HSE06 hybrid DFT predicts that a (001) slab of ScGe (thickness of about 10 Å, with substitution of the outermost Sc by Zr) has a workfunction of 3.5 eV.
DFT (PBEsol) predicts that the (11-20) surface of Co2Ag3Cu [P3m1] (6.7 Å film) has a workfunction of 4.4 eV.